First-principles data

crystal  case  functional  remark  result
MgZnO$_{2}$ (Pmc21) with 6.25% of the O sites occupied by Cl (2.6×10²¹ cm⁻³)  ordered alloy, periodic array of neutral dopants, site beside 2 Mg and 2 Zn, at the undoped r2SCAN lattice, site symmetry m, no spin-orbit coupling  HSE06 on r2SCAN geometries  not checked against measurements; another form is close in energy, and other methods may prefer it  doping-induced shift of the lowest sublevel of the split valence band edge -0.472 eV; spectral weight carried by the lowest component of the split valence band maximum 12 %; change in energy with doping of the next-to-lowest level arising from valence band edge splitting -0.075 eV; spectral weight carried by the second-lowest component of the split valence band maximum 77 %
Mn-doped SiGe (F-43m, 6.25% of Ge sites substituted, 1.5×10²¹ cm⁻³)  ordered alloy, periodic array of neutral dopants, at the undoped r2SCAN lattice, no spin-orbit coupling  HSE06 on r2SCAN geometries  not checked against measurements; its carriers are neither clearly free nor bound; the valence band edge is ill-defined  energy of the lowest majority-spin VBM-derived level relative to the undoped VBM -0.624 eV; spectral wt. (lowest VB-edge sublevel, maj. spin) 38 %; energy of the second-lowest majority-spin VBM-derived level relative to the undoped VBM 0.932 eV; spectral weight of the 2nd-lowest sublevel of the split VB edge for majority spin 57 %
heavily sulfur-doped In$_{2}$O$_{3}$ (Ia-3) with 4.17% oxygen-site substitution (1.9×10²¹ cm⁻³)  periodic array of neutral dopants, at the undoped r2SCAN lattice, no spin-orbit coupling  LAK on r2SCAN geometries  not checked against measurements  doping-induced shift of the lowest sublevel of the split valence band edge -0.148 eV; spectral weight carried by the lowest component of the split valence band maximum 14 %; change in energy with doping of the next-to-lowest level arising from valence band edge splitting -0.013 eV; spectral weight carried by the second-lowest component of the split valence band maximum 68 %; change on doping of the energy of the third-lowest level split off the valence band edge 0.385 eV; spectral weight of the third-lowest level of the split top of the valence band 10 %
InAs (F-43m) with Sn on 3.12% of the As sites (5.6×10²⁰ cm⁻³)  periodic array of neutral dopants, at the undoped r2SCAN+rVV10 lattice, no spin-orbit coupling  r²SCAN  not checked against measurements  doping-induced shift of the lowest sublevel of the split valence band edge -0.457 eV; spectral weight carried by the lowest component of the split valence band maximum 18 %; change in energy with doping of the next-to-lowest level arising from valence band edge splitting 0.192 eV; spectral weight carried by the second-lowest component of the split valence band maximum 80 %
MgZnO2 (Pmc21) with Ce on 3.12% of the Zn sites (6.6×10²⁰ cm⁻³)  ordered alloy, periodic array of neutral dopants, at the undoped r2SCAN lattice, no spin-orbit coupling  r²SCAN  not checked against measurements; its carriers are neither clearly free nor bound  energy of the lowest majority-spin VBM-derived level relative to the undoped VBM -0.079 eV; spectral wt. (lowest VB-edge sublevel, maj. spin) 35 %; energy of the second-lowest majority-spin VBM-derived level relative to the undoped VBM 0.024 eV; spectral weight of the 2nd-lowest sublevel of the split VB edge for majority spin 57 %
heavily doped AlP (F-43m) with 3.12% substitution of Al by Zn ([Zn] = 7.6×10²⁰ cm⁻³)  periodic array of neutral dopants, at the undoped r2SCAN lattice, no spin-orbit coupling  LAK on r2SCAN geometries  not checked against measurements  doping-induced shift of the lowest sublevel of the split valence band edge -0.425 eV; spectral weight carried by the lowest component of the split valence band maximum 10 %; change in energy with doping of the next-to-lowest level arising from valence band edge splitting 0.135 eV; spectral weight carried by the second-lowest component of the split valence band maximum 88 %
3C-SiC (F-43m) with V on 6.25% of the Si sites (3.0×10²¹ cm⁻³)  periodic array of neutral dopants, at the undoped r2SCAN lattice, site symmetry -42m, no spin-orbit coupling  r²SCAN  not checked against measurements; another form is close in energy, and other methods may prefer it  energy of the lowest majority-spin VBM-derived level relative to the undoped VBM -0.250 eV; spectral wt. (lowest VB-edge sublevel, maj. spin) 57 %; energy of the second-lowest majority-spin VBM-derived level relative to the undoped VBM -0.208 eV; spectral weight of the 2nd-lowest sublevel of the split VB edge for majority spin 30 %